Mn2CoB2 (Cmmm), Pd substituting for Co, 1 in 6 / GGA-PBEsol / energy of substitution 0.50 eV
monoclinic Ga$_{7}$P$_{2}$As$_{5}$ (Cm, monoclinic), neutral missing As atom (site 5 of 5), 28-atom supercell, referenced to the pure elements / GGA-PBEsol / defect formation energy 3.18 eV
MnCo2Ga8 (Cmmm), (110) surface, 19.2 Å film / HSE / average DOS within approximately ±0.2 eV of the Fermi level 0.307 states/eV per atom / near-E$_{F}$ spin polarization 16.65 % / highest spin moment of any atom 3.371 Bohr magnetons
(100)-oriented tetragonal V$_{8}$Au surface (I4/mmm, tetragonal), thickness t = 17.7 Å / HISS / theoretical E$_{g}$ 0.00 eV
orthorhombic SrPb$_{3}$Ti$_{4}$O$_{12}$ (Amm2, orthorhombic), neutral missing O atom (site 3 of 5), 40 atoms per supercell / HSE (remark: doubtful: it relaxed to a cell whose proportions differ from the given one's by over 8%) / theoretical largest E$_{g}$ near the Fermi energy 1.789 eV / theoretical energy gap between occupied and unoccupied states 1.571 eV
MgZnS2 (P3m1) / GGA-PBEsol / E$_{form}$ -1.10 eV atom⁻¹
V3Mo3Al (P-1), (010) surface, 11.3 Å film / GGA-PBEsol / electron work function 4.29 eV
triclinic Y$_{6}$Ge$_{2}$As$_{3}$Se (P$\bar{1}$, triclinic), neutral B interstitial defect, 36 atoms per supercell / GGA-PBEsol / average DOS within approximately ±0.4 eV of the Fermi level 0.282 states/eV per atom